DFT results

With SevenNet-0 (machine-learned potential), we obtain for fcc iron (remark: not the ground state) a Voigt–Reuss–Hill shear modulus of 53.96 GPa, a Hill Young's modulus EH of 108.1 GPa, a C11 of 48.50 GPa, a C12 of 29.99 GPa, a C44 of 138.6 GPa and a Poisson's ratio νH in the Hill approximation of 0.002. When it is measured, the Young's modulus is 120 GPa (austenite (fcc), 1185 K, dynamic technique), the C11 is 154 GPa (fcc, 1428 K), the C12 is 122 GPa (fcc, 1428 K) and the C44 is 77 GPa (γ (fcc), single crystal, 1428 K, adiabatic, approximate). When Fe (α bcc, Im-3m) is measured, the shear modulus is 82 GPa. When Fe (α, bcc, Im-3m) is measured, the Poisson's ratio is 0.28.